Calculated properties

Crystal & Symmetry & Case & Functional & Result \\
\hline
Pd8Cu3 & C2/m & (001) surface, 9.4 Å film & hybrid DFT (HSE06) & theoretical band gap 0.00 eV \\
ordered YCuGe0.5Sn0.5 & No. 156 & neutral vacant Cu site (7-fold site), 24-atom cell & DFT (LDA) & density of states within about 0.4 eV of the Fermi level 0.296 states/eV per atom \\
FeBi2 & No. 140 & - & DFT (PBEsol) & lattice constant a 6.886 Å; lattice constant c 5.612 Å \\
calcite-type ScBO3 & No. 167 & - & DFT (r2SCAN) & static permittivity 13.1 \\
Mg4RhCu3 & No. 123 & - & hybrid DFT (HSE06) & density of states within about 0.4 eV of the Fermi level 0.331 states/eV per atom \\
Sc4Te4Se & No. 12 & substitutional P on the Te site (5-fold site), 1 in 12 & MACE-MPA-0 (machine-learned potential) & substitution energy -0.28 eV \\
Sc2S2Se(100) slab & No. 71 & 3.7 Å film & hybrid DFT (HSE06) & theoretical smallest direct gap 2.699 eV \\
NaRuPb2O6 & P21/c & (001) surface, 16.1 Å film & DFT (LDA) & theoretical band gap 0.00 eV \\
BiTe2Br4 & No. 2 & substitutional Sb on the Te site (site 2 of 2), 1 in 8 & PBEsol+D3(BJ) & net spin moment of the cell 1 μB; largest spin moment on one atom 0.397 μB \\
Pt2AgCu4(11-20) slab & No. 160 & 4.0 Å film & hybrid DFT (HSE06) & work function 4.67 eV \\
In3AsS2 & Immm & neutral H interstitial, 30-atom cell & DFT (r2SCAN) & density of states within about 0.4 eV of the Fermi level 0.239 states/eV per atom \\
Ca4Ag2InGa & R-3m & - & PET-MAD-S 1.6 (machine-learned potential) & energy of formation -0.41 eV per atom \\